Simulation summary

Q: What does DFT-r2SCAN give for orthorhombic Y3RhIr2InSn2 (space group Amm2, orthorhombic)?
A: The Fermi-level density of states is 0.77 per eV per atom.

Task: estimate the DFT-r2SCAN result for orthorhombic CaZnSi (space group Pnma, orthorhombic).
Answer: imaginary part of the dielectric constant due to interband transitions at 0.5 eV 4.9, imaginary part of the dielectric constant due to interband transitions at 0.75 eV 2.6, imaginary part of the dielectric constant due to interband transitions at 1 eV 6.2, imaginary part of the dielectric constant due to interband transitions at 1.25 eV 11, imaginary part of the dielectric constant due to interband transitions at 1.5 eV 25 and imaginary part of the dielectric constant due to interband transitions at 2 eV 21